First-principles data

compound	symmetry	case	method	remark	result
orthorhombic ZnSc6S4	Cmcm, #63	-	DFT (r2SCAN)	-	shear modulus 53 GPa; Young's modulus 134 GPa
orthorhombic CaMnO3(121) surface	Pnma, #62	-	DFT (r2SCAN)	-	ionization potential 6.36 eV
ZnHfTe	P4/nmm	-	DFT (r2SCAN)	-	density 8.70 g/cm³; cohesive energy 3.72 eV/atom; states at Fermi level 0.436 per eV per atom
orthorhombic Lu2MgS4(110) surface	Pnma, #62	-	DFT (r2SCAN)	-	surface energy 0.82 J/m2
monoclinic Al2Si2O7	C2/m, #12	-	DFT (r2SCAN)	-	magnetic moment 0.00 μB/atom
BaSrO2	R-3m	-	r2SCAN+rVV10	-	magnetic moment 0.00 μB/atom
tetragonal CuTh4Se3	I4/mmm, #139	-	r2SCAN+rVV10	-	formation energy -1.36 eV/atom
Cu2ZnSiTe2Se2	Fmm2	(111) surface	r2SCAN+rVV10	-	surface energy 0.52 J/m2
Ag4O3	I41/amd	-	hybrid DFT (HSE06)	-	calculated band gap 1.21 eV
AlTi4N3	P63/mmc	-	DFT (r2SCAN)	-	root-mean-square Fermi velocity 3.00 10⁵ m/s; plasma frequency along a 1.67 eV; plasma frequency along b 1.67 eV; plasma frequency along c 1.79 eV
tetragonal CuBe2GaS4	I-4, #82	-	DFT (r2SCAN)	-	electronic permittivity by r2SCAN 5.94
ZrPd2	I4/mmm	-	DFT (r2SCAN)	-	shear modulus 32 GPa; Young's modulus 90 GPa
Cd2P3Cl	C2/c	-	hybrid DFT (HSE06)	-	magnetic moment 0.00 μB/atom
lacunar spinel GaNb4Se8	-	compare: mixture	LDA against the same mixture relaxed again	-	energy in LDA above the mixture of its competing phases 18 meV per atom
cubic Cu7Ag	Fm-3m, #225	-	DFT (r2SCAN)	-	phonon-limited resistivity at 300 K along the best direction in r2SCAN, with any correction for spin-orbit coupling 2.19 μΩ cm
LiGaSe2	I-42d	-	r2SCAN+rVV10	-	magnetic moment 0.00 μB/atom
Cd2SiS4	I-42m	-	AMSET without the carriers' screening of phonons (r2SCAN's bands fitted to HSE06's, with spin-orbit coupling)	-	share of polar phonons in the pure crystal's scattering of electrons at 600 K 96 %; ratio of the best axis's peak power factor with electrons at 600 K by AMSET to the worst axis's at that doping 1.2; peak power factor with electrons at 600 K by AMSET along the best axis 2.7 μW/(cm K²); conductivity with 10¹⁹ electrons per cm³ at 600 K by AMSET 43 S/cm; mobility with 10¹⁹ electrons per cm³ at 600 K by AMSET 27 cm²/(V s)
tetragonal ScCuIn2	I4/mmm, #139	-	DFT (r2SCAN)	-	resistivity at 300 K of a square wire 8 nm wide in r2SCAN, with any correction for spin-orbit coupling 29.6 μΩ cm; Drude lifetime of the electrons at 300 K in r2SCAN, with any correction for spin-orbit coupling 16.1 fs; phonon-limited resistivity at 77 K by Ziman's formula in r2SCAN, with any correction for spin-orbit coupling 2.56 μΩ cm; plasma energy in r2SCAN, with any correction for spin-orbit coupling 4.65 eV; rise of the phonon-limited resistivity with temperature at 300 K 0.353 % per K; ratio of the highest to the lowest resistivity by direction in r2SCAN, with any correction for spin-orbit coupling 2.25
orthorhombic ZnAlAsSe(012) surface	Pmm2, #25	-	DFT (r2SCAN)	may be polar	surface energy 0.77 J/m2
orthorhombic PbZn2O4	Imma, #74	-	hybrid DFT (HSE06)	-	lattice thermal conductivity along a at 300 K by the Boltzmann equation in HSE06 7.94 W/(m K); lattice thermal conductivity along b at 300 K by the Boltzmann equation in HSE06 8.92 W/(m K); lattice thermal conductivity along c at 300 K by the Boltzmann equation in HSE06 8.69 W/(m K); free path beyond which half of the heat is carried at 300 K by the Boltzmann equation in HSE06 121.5 nm; mean lattice thermal conductivity with one isotope of each element at 300 K by the Boltzmann equation in HSE06 8.56 W/(m K); share of the heat-carrying phonons' scattering that is by four-phonon collisions at 300 K by the Boltzmann equation in HSE06 8.0 %
CuHg2BSe4	I-42m	(211) surface	DFT (r2SCAN)	-	surface energy 0.27 J/m2
gamma-Li3PS4(120) surface	-	-	r2SCAN+rVV10	-	surface energy 0.37 J/m2
tetragonal ordered Mg0.5Hg0.25Zn0.25S	I-42m, #121	-	r2SCAN+rVV10 with independent particles and HSE06's gap, at long wavelengths	-	long-wave birefringence by independent particles 0.042; long-wave refractive index by independent particles 2.24
orthorhombic Ba3Al2Sb4	Pnma, #62	-	HSEsol	-	electronic permittivity 10.14; lowest optical vibration at Γ 33 cm⁻¹; highest vibration at Γ, with the longitudinal shift 330 cm⁻¹